PBE0 gives O vacancy in α-quartz GeO2 [P3121] (remark: at or just beyond a band edge in HSE06) a transition level above valence band (0/-1) of 6.16 eV and a transition level below conduction band (0/-1) of 0.05 eV.